Calculated properties

Compound, Space group, Case, Theory, Remark, Result
Li3DySb2, P-3m1, Dy vacancy, r2SCAN with HSE06 band edges, further charges may be stable; 4f levels left out, transition level above valence band (0/-1) 0.01 eV; transition level below conduction band (0/-1) 0.12 eV; transition level above valence band (-1/-2) 0.02 eV; transition level below conduction band (-1/-2) 0.10 eV; transition level above valence band (-2/-3) 0.04 eV; transition level below conduction band (-2/-3) 0.08 eV
Cr2GaRbO8, C2/m, Cr_{Ga} defect, r2SCAN with HSE06 band edges, further charges may be stable, transition level above valence band (+2/+1) 0.31 eV; transition level below conduction band (+2/+1) 3.46 eV; transition level above valence band (+1/0) 1.35 eV; transition level below conduction band (+1/0) 2.41 eV
monoclinic HfO2, P21/c, Ca on Hf's site next to interstitial H, HSE06, the host may rearrange around Ca_Hf–H_i(+2); the host may rearrange around Ca_Hf–H_i(+1), transition level above valence band (+2/+1) 0.24 eV; transition level below conduction band (+2/+1) 5.44 eV
TiCuPSe5, P-1, Cu_{i} defect, HSE06, -, transition level above valence band (+1/0) 0.45 eV; transition level below conduction band (+1/0) 0.48 eV
BaTe4O9, C2/c, "Cl_{O} defect, Wyckoff position 8f (0.11, 0.26, 0.43)", r2SCAN with HSE06 band edges, -, transition level above valence band (+1/-1) 2.42 eV; transition level below conduction band (+1/-1) 1.88 eV
Cd2Mg2Te3Se, C2, H_{i} defect, r2SCAN+rVV10 with HSE06 band edges, -, transition level above valence band (+1/-1) 1.28 eV; transition level below conduction band (+1/-1) 1.04 eV
Y2OS2, P21/c, O vacancy, DD-RSH-CAM, further charges may be stable, transition level above valence band (+2/+1) 2.10 eV; transition level below conduction band (+2/+1) 1.95 eV; transition level above valence band (+1/0) 2.90 eV; transition level below conduction band (+1/0) 1.14 eV
beta-zirconium nitride bromide, -, v_{Zr} defect, HSE06, -, transition level above valence band (-3/-4) 1.54 eV; transition level below conduction band (-3/-4) 0.83 eV
4H-silicon carbide, -, complex formed by an arsenic dopant on a silicon site and a vanadium dopant on a silicon site, r2SCAN, -, transition level above valence band (+2/+1) 0.49 eV; transition level above valence band (+1/0) 1.34 eV
AlCdCuTe3, Cm, Cd_{Cu} defect, HSE06, -, transition level above valence band (+1/0) 1.49 eV; transition level below conduction band (+1/0) 0.02 eV
NbS3, P21/c, "Br on S's site, site 4e at 0.13 0.07 0.92", HSE06, -, transition level above valence band (+1/0) 0.17 eV; transition level below conduction band (+1/0) 0.93 eV; transition level above valence band (0/-1) 0.61 eV; transition level below conduction band (0/-1) 0.49 eV
orpiment (arsenic trisulfide), -, "N_{S} defect, atomic position 4e: 0.39, 0.62, 0.9", HSE06, -, transition level above valence band (+1/0) 0.69 eV; transition level below conduction band (+1/0) 2.03 eV; transition level above valence band (0/-1) 0.84 eV; transition level below conduction band (0/-1) 1.88 eV
Sr2TeF2, I4/mmm, Br on Te's site, r2SCAN with HSE06 band edges, -, transition level above valence band (+1/0) 2.97 eV; transition level below conduction band (+1/0) 0.15 eV
B-Ta2O5, C2/c, Mn on Ta's site, HSE06, -, transition level above valence band (-2/-3) 3.09 eV; transition level below conduction band (-2/-3) 1.61 eV
CdMg2SeS2, Cmc2_1, N_{Se} defect, r2SCAN+rVV10 with HSE06 band edges, -, transition level above valence band (0/-1) 0.99 eV; transition level below conduction band (0/-1) 2.45 eV
Ag2CdSnSeS3, Cm, In on Cd's site, HSE06, -, transition level above valence band (+1/0) 1.11 eV; transition level below conduction band (+1/0) 0.02 eV
Li4InAsO6, C2, Mo on As's site, r2SCAN with HSE06 band edges, further charges may be stable, transition level above valence band (+1/0) 2.89 eV; transition level below conduction band (+1/0) 2.00 eV; transition level above valence band (0/-1) 3.63 eV; transition level below conduction band (0/-1) 1.26 eV
Zn4P6N12S, I-43m, S on Zn's site, DD-RSH-CAM, -, transition level above valence band (0/-1) 3.10 eV; transition level below conduction band (0/-1) 3.74 eV; transition level above valence band (-1/-2) 3.50 eV; transition level below conduction band (-1/-2) 3.35 eV
CsSm(CO3)2, C2/c, Mg on Sm's site, HSE06, further charges may be stable; 4f levels left out, transition level above valence band (0/-1) 0.95 eV; transition level below conduction band (0/-1) 5.10 eV
inverse spinel magnesium orthostannate, Imma, Al_{Sn} defect, HSE06, -, transition level above valence band (0/-1) 1.28 eV; transition level below conduction band (0/-1) 3.20 eV
NbCu3Se2S2, Cmm2, N_{S} defect, HSE06, -, transition level above valence band (0/-1) 0.58 eV; transition level below conduction band (0/-1) 1.74 eV
bytízite (Cu3SbSe3), -, Te_{Sb} defect, HSE06, -, transition level above valence band (+1/-1) 0.40 eV; transition level below conduction band (+1/-1) 0.92 eV
Y3Cu3Sb4, I-43d, Cu on Y's site, HSE06, further charges may be stable, transition level above valence band (0/-1) 0.01 eV; transition level below conduction band (0/-1) 0.61 eV; transition level above valence band (-1/-2) 0.05 eV; transition level below conduction band (-1/-2) 0.57 eV
C-type Dy2O3, -, "C on Dy's site, site 24d at 0.28 0 0.25", HSE06, further charges may be stable; 4f levels left out, transition level above valence band (+1/-1) 3.65 eV; transition level below conduction band (+1/-1) 1.83 eV; transition level above valence band (-1/-3) 5.12 eV; transition level below conduction band (-1/-3) 0.37 eV
ScBiO4, Cmmm, "Cl_{O} defect, 4g site at (0.31, 0, 0)", HSE06, further charges may be stable, transition level above valence band (+1/0) 1.74 eV; transition level below conduction band (+1/0) 0.01 eV
chalcopyrite ZnGeP2, I-42d, Ge vacancy, HSE06, further charges may be stable, transition level above valence band (-2/-4) 1.87 eV; transition level below conduction band (-2/-4) 0.01 eV
antifluorite sodium sulfide, -, S_{i} defect, HSE06, -, transition level above valence band (+2/+1) 0.37 eV; transition level below conduction band (+2/+1) 3.16 eV; transition level above valence band (+1/0) 0.43 eV; transition level below conduction band (+1/0) 3.10 eV; transition level above valence band (0/-2) 2.86 eV; transition level below conduction band (0/-2) 0.67 eV
Hg2P2Se6, C2/c, "As on Se's site, site 8f at 0.13 0.2 0.61", r2SCAN+rVV10 with HSE06 band edges, -, transition level above valence band (+3/+1) 0.31 eV; transition level below conduction band (+3/+1) 1.59 eV; transition level above valence band (+1/0) 0.48 eV; transition level below conduction band (+1/0) 1.42 eV; transition level above valence band (0/-1) 0.61 eV; transition level below conduction band (0/-1) 1.28 eV
NaSn2P3O12, R-3c, Sn_{Na} defect, r2SCAN with HSE06 band edges, further charges may be stable, transition level above valence band (+3/+2) 0.59 eV; transition level below conduction band (+3/+2) 4.77 eV; transition level above valence band (+2/+1) 0.73 eV; transition level below conduction band (+2/+1) 4.63 eV
cubic boron arsenide, F-43m, Be_{B}-v_{B}, HSE06, -, transition level above valence band (0/-1) 0.44 eV; transition level below conduction band (0/-1) 1.39 eV; transition level above valence band (-1/-2) 1.05 eV; transition level below conduction band (-1/-2) 0.78 eV; transition level above valence band (-2/-3) 1.54 eV; transition level below conduction band (-2/-3) 0.29 eV
wurtzite gallium nitride, -, As_{N}-F_{N}, r2SCAN, -, transition level above valence band (+2/0) 1.63 eV
ZnRh2Se4, Fd-3m, interstitial Rh, r2SCAN with HSE06 band edges, further charges may be stable, transition level above valence band (+1/0) 0.87 eV; transition level below conduction band (+1/0) 0.46 eV